A sheet of Fe2AsI (+0.5% uniaxial strain in its plane, at right angles to a shortest lattice vector) was studied in DFT (PBE), where its magnetic moment equals 1.33 μ_B/atom.
MgFePd (Imma) was studied in DFT (PBE), where its magnetic moment equals 0.92 μ_B/atom.